Computed values

Within HSE06, an O vacancy near the interface of monoclinic-phase HfO2(001) on an amorphous SiO2 layer (0.7 Å into monoclinic HfO2 from interface 1, site bonded to 2 Hf) (remark: one site in one model; this method missed its lab check) is found to have a transition level above valence band of monoclinic HfO2 (+2/+1) of 3.91 eV, a transition level below conduction band of monoclinic HfO2 (+2/+1) of 1.77 eV, a transition level above valence band of amorphous SiO2 (+2/+1) of 4.46 eV, a transition level below conduction band of amorphous SiO2 (+2/+1) of 3.01 eV, a transition level above valence band of monoclinic HfO2 (+1/0) of 4.51 eV and a transition level below conduction band of monoclinic HfO2 (+1/0) of 1.17 eV.